Computed values

Compound	Space group	Functional	Remark	Result
SiTa$_2$	#140	RPBE on rescaled r2SCAN geometries	not checked against measurements	bulk ballistic conductance per area at 300 K (along [110]) 0.397 ×10¹⁵ S/m²
Al$_3$Pt$_2$	#164	RPBE on rescaled r2SCAN geometries	not checked against measurements	bulk ballistic conductance per area at 300 K (along [10-10]) 0.476 ×10¹⁵ S/m²
Si$_2$Zr	#63	r2SCAN meta-GGA	not checked against measurements	bulk ballistic conductance per area at 300 K (along [001]) 0.374 ×10¹⁵ S/m²
Al$_3$Ir	#194	PBEsol on rescaled r2SCAN geometries	not checked against measurements	bulk ballistic conductance per area at 300 K (along [0001]) 0.392 ×10¹⁵ S/m²